DFT results

SrSc2S4 (Cmcm) / r²SCAN / energy of formation -2.29 eV/atom
Zr3Nb2Ga3 (P63/mcm) / r²SCAN / energy of formation -0.57 eV/atom
CeFe2P2 (I4/mmm) / GGA-PBEsol / energy of formation -1.08 eV/atom
ilmenite CdSnO3 (R-3) / r²SCAN / energy of formation -1.64 eV/atom